ωB97M-V//ωB97X-D3(BJ) run on gas-phase ion-pair formation e⁻ + Ti(NEt2) → Ti⁻ + NEt2⁺ (rearranged) + e⁻ (remark: not checked against measurements; unsure, as CCSD(T) disagrees; a ground state's spin is unsure) finished: minimum energy thermochemically required for the reaction at 0 K = 7.69 eV
r2SCAN meta-GGA run on wurtzite-type AlN with scandium on 33.3% of the cation sites, filling adjoining basal planes sequentially, Al32Sc16N48 cell relaxed to zero stress, spatially uniform P reversal passing through the layered hexagonal configuration (remark: not checked against measurements) finished: activation barrier for ferroelectric switching = 104.4 meV per formula unit, energy difference between the reversed and initial states at fixed dopant positions = -6.5 meV per formula unit
PBE0-D3(BJ) run on gaseous NiCl2 finished: Ni-Cl internuclear separation (center-ligand) = 2.054 Å, IAO partial charge of the central Ni atom = 1.11 e, net Bader charge on the Ni center = 1.05 e
rev-vdW-DF2 run on substitutional B at a site 1.8 Å below the Cu(100) surface finished: B z-coordinate relative to the top atoms of the clean slab (positive towards vacuum) = -1.80 Å, displacement Δr of B from its nominal lattice site = 0.71 Å, nearest B–Cu separation = 2.12 Å, Bader charge of the boron atom = -0.19 e, maximum host-atom displacement = 0.58 Å
PBE0-D3(BJ)//ωB97X-D3(BJ) run on gas-phase dissociative ionization e⁻ + SeH(tBu) → SeH⁺ + tBu + 2 e⁻ (remark: not checked against measurements) finished: minimum energy thermochemically required for the reaction at 0 K = 12.20 eV
DFT-LDA run on wurtzite GaN with Li on 8.33% of the cation sites and Ta on 8.33% of the cation sites, stress-free, one quasi-random Ga40Li4Ta4N48 cell, single domain (remark: the same calculation in r2SCAN+rVV10 missed its lab check) finished: piezoelectric tensor component d33 = 4.6 pm/V, piezoelectric tensor component d31 = -2.2 pm/V, piezoelectric tensor component d15 = -3.1 pm/V, d33,f of a substrate-clamped film along the c axis = 3.19 pm/V
ωB97M-V//ωB97X-D3(BJ) run on gaseous VCl2, name: vanadium dichloride finished: proportion of V 3d character in the extra electron's orbital in the optimised anion structure = 88 %, proportion of Cl 3p character in the extra electron's orbital in the optimised anion structure = 10 %, root-mean-square (RMS) radius of the orbital occupied by the extra electron in the geometry-optimized anion = 1.2 Å
optB88-vdW//r²SCAN+rVV10 run on native oxide of tungsten, modeled as amorphous WO3 with 4.1 OH per nm², reaction [C4H9S]* + MoCl5 → Cl* + [C4H9S]MoCl4 at a full inhibitor layer of butanethiol (bound by BuSH + OH* → C4H9S* + H2O; 4.1 per nm²), less one molecule per cell,, A = 1.46 nm² per cell (remark: not checked against measurements; from a constrained structure, not a true saddle; one patch of a glass that a learned potential made) finished: transition-state energy referenced to the reactants at infinite separation = -0.12 eV, barrier height measured from the adsorbed state = 1.44 eV